formula  symmetry  method  calculated least direct gap [eV]  calculated band gap with spin-orbit coupling [eV]  calculated least direct gap with spin-orbit coupling [eV]
monoclinic GeK2Te4  P2_1/c  HSE  1.84  1.65  1.73